{"formula": "tetragonal CuAgCdGeTe4", "sg": "I-4, No. 82", "xc": "r²SCAN+D3(BJ)-ATM+SOC", "mixing energy relative to Cu2CdGeTe4 and Ag2CdGeTe4 in the I-42m structure [meV per atom]": -0.494}